Simulation summary

[DFT-LDA] trigonal Bi₂Sr₆Zn (P31m), neutral Sr vacancy defect (11-fold site), 27-atom cell, from the pure elements (remark: doubtful: it includes the strain energy of another functional's geometry): formation energy E_f = 1.02 eV